First-principles data

| crystal | symmetry | method | result |
|---|---|---|---|
| intermetallic Mg₈ZnIn₅ | I4̄, #82 | r2SCAN | average Mg Bader charge 1.39 e; average Zn Bader charge -2.94 e; average In Bader charge -1.63 e |
| CaIrP | Pmc21 | r2SCAN | average Ca Bader charge 1.43 e; average Ir Bader charge -0.89 e; average P Bader charge -0.54 e |
| ErOF | R3̄m, #166 | r2SCAN | average Er Bader charge 2.26 e; average O Bader charge -1.41 e; average F Bader charge -0.84 e |
| ordered TiPtSn₀.₅Si₀.₅ | Pm, #6 | r2SCAN | average Ti Bader charge 1.57 e; average Pt Bader charge -1.90 e; average Sn Bader charge 0.29 e; average Si Bader charge 0.38 e |
| intermetallic CrPd₂Pt₈ | C2/m, #12 | r2SCAN | average Cr Bader charge 1.23 e; average Pd Bader charge 0.12 e; average Pt Bader charge -0.18 e |
| intermetallic Ta₆Cr₅Fe | Immm, #71 | r2SCAN | average Ta Bader charge 0.42 e; average Cr Bader charge -0.29 e; average Fe Bader charge -1.03 e |
| intermetallic RhPt₉Ga₂ | P4/mmm, #123 | r2SCAN | average Rh Bader charge 0.31 e; average Pt Bader charge -0.26 e; average Ga Bader charge 1.01 e |
| intermetallic Sr₃Ni₂Zn₉ | Immm, #71 | r2SCAN | average Sr Bader charge 1.33 e; average Ni Bader charge -0.48 e; average Zn Bader charge -0.34 e |